Simulation summary

cubic Sc2O3 in Ia-3, interstitial Ti, with the pure elements as reservoirs | r²SCAN with HSE06 band edges (remark: a lower state may be missing; an unsure finite-size correction; not checked against measurements) | formation energy with Fermi level in mid gap 0.34 eV | most stable charge with Fermi level in mid gap 3 e
Si₂CN₄ in Aea2, Fe(Si), chemical potentials referenced to the elemental phases | rev-vdW-DF2 with HSE06 band edges (remark: not checked against measurements) | formation energy with Fermi level in mid gap 3.82 eV | most stable charge with Fermi level in mid gap -1 e
ferroelectric LiNbO3 in R3c, Y on Nb's site, with the pure elements as reservoirs | HSE (remark: a hybrid suits this metal reservoir poorly; not checked against measurements) | formation energy with Fermi level in mid gap 1.04 eV | formation energy with Fermi level at valence band top (charge 0) 3.12 eV
Aurivillius-phase Ta₂Bi₂SrO₉ in Cmc2₁, W(Sr), chemical potentials referenced to the elemental phases | HSE (remark: a hybrid suits this metal reservoir poorly; not checked against measurements) | formation energy with Fermi level in mid gap 2.86 eV | most stable charge with Fermi level in mid gap 4 e | formation energy with Fermi level at valence band top (charge +4) -4.65 eV | formation energy with Fermi level at valence band top (charge +3) -2.12 eV | formation energy with Fermi level at valence band top (charge +2) 0.96 eV | formation energy with Fermi level at valence band top (charge +1) 4.36 eV
luzonite Ga₀.₇₅Al₀.₂₅As, Er(Al), ordered alloy, chemical potentials referenced to the elemental phases | rev-vdW-DF2 with HSE06 band edges (remark: the guest's 4f shell is frozen; not checked against measurements) | formation energy with Fermi level in mid gap 0.35 eV | most stable charge with Fermi level in mid gap 0.00 e
Ga3AlP4 in P-43m, Sc on Ga's site, an ordered alloy, with the pure elements as reservoirs | HSE (remark: a hybrid suits this metal reservoir poorly; not checked against measurements) | formation energy with Fermi level in mid gap -0.58 eV | most stable charge with Fermi level in mid gap 0.00 e | formation energy with Fermi level at valence band top (charge 0) -0.58 eV
ordered Ga₀.₈₇₅Al₀.₁₂₅As in F4̄3m, Clᵢ, ordered alloy, chemical potentials referenced to the elemental phases | HSE (remark: a lower state may be missing; not checked against measurements) | formation energy with Fermi level in mid gap 1.85 eV | most stable charge with Fermi level in mid gap 1 e | formation energy with Fermi level at valence band top (charge +1) 1.10 eV | formation energy with Fermi level at valence band top (charge -1) 2.98 eV
B4C in Cm, interstitial Ar, with the pure elements as reservoirs | HSE (remark: a lower state may be missing; the guest may have taken a host atom's site; not checked against measurements) | formation energy with Fermi level in mid gap 11.65 eV | most stable charge with Fermi level in mid gap 0.00 e | formation energy with Fermi level at valence band top (charge +2) 8.68 eV | formation energy with Fermi level at valence band top (charge 0) 11.65 eV | formation energy with Fermi level at valence band top (charge -2) 17.59 eV